[r²SCAN ΔSCF on r²SCAN+rVV10 geometries] bare W(110), O atom (bonded to H and C, and to W of the surface) of intact adsorbed BuOH, coverage 0.88 per nm² (remark: not checked against measurements): core-level O 1s binding-energy shift (relative to O bonded to H and C in gaseous BuOH, after adding the adsorbate-free surface's work function) = -0.21 eV, initial-state part of the O 1s shift (relative to O bonded to H and C in gaseous BuOH, after adding the adsorbate-free surface's work function) = 3.02 eV, final-state (screening) part of the O 1s shift (relative to O bonded to H and C in gaseous BuOH, after adding the adsorbate-free surface's work function) = -3.23 eV
[scalar-relativistic MP2] an isolated pair of neutral C and Mo atoms, lowest electronic state found, head-on collision, by centre-of-mass energy (remark: not checked against measurements): distance of closest approach r_0 at E = 1 eV = 1.279 angstrom, distance of closest approach r_0 at E = 3 eV = 1.240 angstrom, distance of closest approach r_0 at E = 10 eV = 1.146 angstrom, distance of closest approach r_0 at E = 30 eV = 1.005 angstrom, distance of closest approach r_0 at E = 100 eV = 0.808 angstrom, distance of closest approach r_0 at E = 300 eV = 0.606 angstrom
[r²SCAN] non-crystalline In–Ga–Zn oxide with [In]:[Ga]:[Zn] = 1:1:4, In atom (neighbours O at 2.00, 2.09, 2.10 and 2.11 Å; nearest metal Zn at 3.15 Å; 2.5 Å from the defect) at an O vacancy (charge +1; the missing O was bonded to 1 In, 1 Ga and 2 Zn; nearest metals Ga at 1.8 Å, Zn at 2.2 Å, In at 2.5 Å, Zn at 2.6 Å and Zn at 3.2 Å) (remark: not checked against measurements; a learned potential made the glass; this method's Ga and In couplings were 30 to 70% too small in two measured radicals; the isotropic part lacks core polarization; this form is never the stable one in HSE06): ¹¹⁵In isotropic hyperfine coupling constant = 49.4 MHz, smallest-magnitude eigenvalue of the In-115 hyperfine matrix = 45.6 MHz, A_mid(¹¹⁵In) (hyperfine principal value of intermediate magnitude) = 46.9 MHz, principal ¹¹⁵In hyperfine coupling constant of greatest magnitude = 55.7 MHz
[LC-ωPBE-D3(BJ)/SMD//B3LYP-D4] SiF-Si + OH⁻ reaction in water (Si–Si cleavage below the dimer, H-capped Si9 cluster of Si(100)), associative attack at 1 molar etchant, with 3 more water molecules included explicitly (remark: this method missed its lab check): largest free energy barrier at 25 °C measured from the reactants or any preceding minimum = 43.6 kJ/mol, base-10 logarithm of the per-bond Eyring rate in s⁻¹ at 25 °C and an etchant concentration of 1 mol L⁻¹ = 5.2
[ωB97M-V/SMD//B3LYP-D4 with no outer waters and a literature proton hydration energy] acid dissociation [In(CH3N5)(OH)(H2O)4]²⁺ ⇌ [In(CH3N5)(OH)2(H2O)3]⁺ + H⁺ in water, ligand, in any protonation state: 5-aminotetrazolate (remark: this method missed its lab check; the method's mean absolute error on like measurements is 4.1 log units): pK_a at 25 °C = 2.8, Δ_rG⦵(25 °C) = 15.8 kJ/mol
[r²SCAN-D4//ωB97X-D3(BJ)] gaseous SiH2(NHMe2), name: (dimethylamine)dihydridosilicon (remark: not checked against measurements; the ion is at best metastable; a dipole-bound anion wouldn't show in this basis): AEA (anion consists of loosely bound fragments) = 0.19 eV
[r²SCAN+rVV10] bare alpha-Al2O3 (0001), C atom (bonded to 3 H and C; C-C 1.47 Å) of intact adsorbed acetylacetone (enol), coverage = 0.73/nm2 (remark: at best metastable, as a reacted form is lower): min. C-H bond distance = 1.09 angstrom, largest bond length d(C–H) = 1.10 angstrom, height relative to the topmost heavy atom of the surface before adsorption = 2.9 angstrom
[r²SCAN+rVV10] freestanding Hf0.5Zr0.5O2 membrane with (111) faces and 5 cation layers, derived from the polar oIII polymorph (Pca2_1), [001] polar axis, alternating Hf/Zr cation planes, OH⁻ adsorption on the positive face and H⁺ adsorption on the negative face, 1 of each per 91 Å² (1×2) cell (remark: not checked against measurements): ⟨M–O⟩ bond length of 2-coordinated O at the positive polar (P⁺) termination = 2.02 angstrom, mean Bader charge of 2-coordinate oxygen at the positively polarised face = -1.28 e, ⟨M–O⟩ bond length of 3-coordinated O at the positive polar (P⁺) termination = 2.17 angstrom, mean Bader charge of 3-coordinate oxygen at the positively polarised face = -1.33 e, ⟨M–O⟩ bond length of 4-coordinated O at the positive polar (P⁺) termination = 2.19 angstrom, mean Bader charge of 4-coordinate oxygen at the positively polarised face = -1.35 e
[r²SCAN] cubic silicon (space group Fd-3m, no. 227), vacancy Frank partial, 1/3⟨111⟩ partial dislocation, line along ⟨110⟩, fault in the (111) plane, core configuration of lowest energy found, periodic dipoles with 16 Å between cores (remark: not checked against measurements): elastic energy prefactor Kb²/(4π) of the dislocation line = 0.439 eV/Å, volume change per unit dislocation length, average over the two different cores in the dipole = 2.8 Å³/Å
[r²SCAN] Si:Sb (Fd-3m, [Sb] = 7.7×10²⁰ cm⁻³, 1.56% of Si sites), periodically doped with neutral impurities, r2SCAN cell parameters from before doping, excluding SOC (remark: the same calculation in HSE06 missed its lab check): Fermi level relative to the valence band maximum = 0.992 eV, electron conductivity effective mass = 0.361 mₑ, ħω_p = 1.72 eV
[transition-state theory on optB88-vdW//r²SCAN+rVV10] methylated amorphous SiO2 (a model of SiOCH), with 2.8 Si-CH3 and 1.4 OH per nm², reaction O-H* + Ru(acac)2(CO)2 → O-Ru(acac)(CO)2* + Hacac (Ru(acac)2(CO)2 = bis(acetylacetonato)dicarbonylruthenium) at a full inhibitor layer of (dimethylamino)trimethylsilane (bound by SiMe3(NMe2) + H* → SiC3H9* + C2H7N; 0.7 per nm²), 1.45 nm² cell, gas at 10 Pa (remark: not checked against measurements; one patch of a glass that a learned potential made; the slab may have a lower form; with estimated vibrations): −k_B d ln k_des/d(1/T) of the gaseous product at 250 °C = 1.36 eV, log10 k_des (k_des in s⁻¹) for the gaseous product at 250 °C = 5.7
[r²SCAN-D4//ωB97X-D3(BJ)] gas-phase dissociative ionization e⁻ + SnCl4(PMe3) → SnCl4⁺ + PMe3 + 2 e⁻ (remark: not checked against measurements): thermochemical onset at 0 K = 11.99 eV